DFT results

Compound & Case & Theory & Remark & d33 [pm/V] & d31 [pm/V] & d15 [pm/V] & Effective thin-film piezoelectric constant d33,f, clamped in plane, along c [pm/V] \\
\hline
Ca-doped wurtzite Zn0.67Mg0.33O with Ca on 8.33% of cation sites & stress-free, one quasi-random Zn28Mg16Ca4O48 cell, single domain & HSE06 & the same calculation in r2SCAN+rVV10 missed its lab check & 17.6 & -7.5 & -9.0 & 8.75 \\
Gd-doped wurtzite Al0.67Sc0.33N with Gd on 12.5% of cation sites & stress-free, one quasi-random Al26Sc16Gd6N48 cell, single domain & r2SCAN & the same calculation in r2SCAN+rVV10 missed its lab check & 26.0 & -10.0 & -2.7 & 13.04 \\